DFT results

- ZrHg3O2F6 in P-3m1: r2SCAN+rVV10 occupation n_5d per Hg atom 9.8, mean energy of the filled mercury 5d states measured from the valence band edge -4.44 eV, occupation n_4d per Zr atom 1.5, mean energy of the filled zirconium 4d states measured from the valence band edge -3.96 eV, occupation n_2p per O atom 5.1, mean energy of the filled oxygen 2p states measured from the valence band edge -2.46 eV
- LaYPTe in R3m: r2SCAN+rVV10 occupation n_5s per Te atom 1.6, band center ε_5s − EF of occupied Te states -11.67 eV, occupation n_5p per Te atom 4.5, band center ε_5p − EF of occupied Te states -3.26 eV